Calculated properties

Compound  Symmetry  Method  Mean atoms-in-molecules (AIM) charge on La [e]  Mean atoms-in-molecules (AIM) charge on Ru [e]  Mean atoms-in-molecules (AIM) charge on Au [e]
orthorhombic AuRuLa<sub>3</sub>  Pnma  r2SCAN  1.15  -1.78  -1.68